Simulation summary

formula & symmetry & system & method & remark & result & observed \\
\hline
Cu2GeSe3 & P31m & neutral Se vacancy (next to 2 Cu and 2 Ge), 36-atom cell, from the pure elements & GGA-PBEsol & - & defect formation energy 0.67 eV & - \\
monoclinic IrPt$_{3}$Ge$_{4}$ (iridium platinum germanide) & Pm & neutral Ir-on-Pt antisite defect (site 2 of 3), 32-atom cell, from the pure elements & LDA & doubtful: it includes the strain energy of another functional's geometry & defect formation energy 0.28 eV & - \\
intermetallic Fe$_{3}$Co$_{4}$ & - & (001)-oriented slab, about 10 Å thick ({100} on the underlying cubic axes), with Ni for the outermost Co & PBEsol+DMFT & - & highest long-lived on-site d-electron moment in the paramagnetic (PM) phase 2.388 μB; max. instantaneous d moment 2.653 μB & - \\
Pb7S5Se2 & P-1 & (010) surface, 8.5 Å film & HISS & doubtful: it includes the strain energy of another functional's geometry & surface energy per unit area 0.38 J/m^2 & - \\
tetragonal intermetallic HfPt$_{6}$Cu & P4/mmm & neutral vacancy on the Cu sublattice, 32-atom cell & HSE & - & DOS near E$_{F}$ (about ±0.4 eV) 0.631 states/eV per atom & - \\
orthorhombic Rb$_{2}$AgVSe$_{4}$ (rubidium silver vanadium selenide) & Fddd & vanadium-site W, 1 in 4 & HSE & doubtful & theoretical maximum gap around the Fermi energy 1.429 eV & - \\
tetragonal intermetallic Ni$_{2}$AuZn & P4/mmm & Zn-site Cu, 1 in 8 & PET-OMat-S (machine-learned potential) & - & ΔE$_{sub}$ 0.78 eV & - \\
monoclinic NaRuBi$_{2}$O$_{6}$ (sodium ruthenium bismuth oxide) & P2$_{1}$/c & (001) surface, 16.0 Å film & HSE & not the ground state & mean nearest-neighbour distance 2.030 Å; film thickness t from the outermost nuclear positions 15.62 Å; shortest interatomic distance 1.797 Å & - \\
rutile chromium(IV) oxide & P4$_{2}$/mnm & - & HSE & - & magnetic moment 0.67 μ_B/atom & saturation moment per atom = 0.677 μB (extrapolated to 0 K) \\
trigonal Sr$_{2}$OsO$_{6}$ (strontium osmium oxide) & P-3 & neutral vacancy on the Sr sublattice, 27-atom cell, from the pure elements & GGA-PBEsol & - & defect formation energy 7.32 eV & - \\
monoclinic Ge$_{3}$Si$_{5}$Sn$_{4}$ & Pm & Sn-site Mg (next to 2 Si and 2 Sn), 1 in 8 & WC & doubtful: it includes the strain energy of another functional's geometry & ΔE$_{sub}$ 0.53 eV & - \\
rhombohedral Al$_{6}$Ge$_{5}$ (aluminum germanide) & R-3c & - & GGA-PBEsol & - & theoretical maximum gap around the Fermi energy 0.411 eV; theoretical E$_{gap}$ (HOMO-LUMO) 0.411 eV & - \\